| Compound | Space group | Case | Theory | Remark | Result | measured |
|---|---|---|---|---|---|---|
| rhombohedral GaBAs2 | R3m | -1.5% (0001) biaxial strain | DFT-PBEsol | - | perpendicular strain ε⊥ along the (0001) normal 0.593 % | - |
| cubic perovskite BaMoO3 | - | - | CHGNet 0.3.0 (machine-learned potential) | - | bulk modulus B 116 GPa | - |
| trigonal K2PtC2 | P-3m1 | +2% (0001) biaxial strain | DFT-PBEsol | - | atomic volume 24.4 Å³ per atom | - |
| monoclinic Cs3FeO3 | P21/c | - | DFT-r2SCAN | - | calculated E_CBM − E_VBM over the mesh k-points only (may exceed the true Eg, taken as 0 if below 0.1 eV) 2.12 eV | - |
| 1T-tin diselenide | P-3m1 | [11-20], [1-100] shear strain component = +2.25% | PBE+D3(BJ) | doubtful: the gap is so narrow that the bands may be inverted | electron band mass 0.26 mₑ | SnSe2 (P-3m1): electron mass 0.4 m_e (single crystal, effective mass, n-type, uncertainty 0.2) |
| trigonal MgZnSSe | P3m1 | - | DFT-PBEsol | - | ΔEf -1.00 eV per atom | - |
| tetragonal Rb2LiBiCl6 | P4/mmm | - | PET-OMat-S (machine-learned potential) | - | Voigt–Reuss–Hill shear modulus 7.76 GPa; modulus of elasticity (Hill average) 20.23 GPa; second-order elastic constant C11 55.04 GPa; second-order elastic constant C12 8.83 GPa; second-order elastic constant C13 8.10 GPa; second-order elastic constant C33 16.98 GPa | - |
| tetragonal ordered Mg0.2Hg0.8S | I-4 | - | DFT-PBEsol | - | atomic volume 24.9 Å³ per atom | - |
| TaPb2CGe2 | P3m1 | at 0.5 GPa | DFT-PBE | - | a 3.358 Å; lattice constant c 13.97 Å; ρ 9.159 g cm⁻³; average nearest-neighbor distance 2.507 Å; d_min(Pb–first shell) 2.315 Å; distance from lead to the furthest atom in its first coordination sphere 3.358 Å | - |
| orthorhombic ZrMnGa2 | Cmmm | - | DFT-PBE | - | density of states within about 0.2 eV of the Fermi energy 0.596 states/eV per atom; electron spin polarization in an energy window around EF 2.92 %; highest spin magnetic moment among all atomic sites 2.716 Bohr magnetons | - |
| MoCrO6 | Amm2 | +1.5% biaxial strain in the (001) plane | MACE-MPA-0 (machine-learned potential) | - | atomic volume 15.9 Å³ per atom | - |
| V2InO4 | Fd-3m | on the lattice of V2AlO4 | DFT-PBEsol | - | net magnetic moment μ 0.37 μ_B/atom | - |